HSE06 hybrid DFT gives a calcium atom occupying a tin lattice site in rutile SnO2 (charge 0, spin 1, about C2v symmetry, nucleus: Sn with 6 O at 1.96 to 2.14 Å, 2.14 Å from the atom with the most spin, mean of 2 alike) (remark: the isotropic part lacks core polarization) a tin-119 hyperfine tensor eigenvalue with the smallest absolute value of 52.8 MHz, an intermediate-magnitude principal component of the tin-119 hyperfine interaction of 56.2 MHz and a tin-119 hyperfine tensor eigenvalue with the largest absolute value of 63.1 MHz.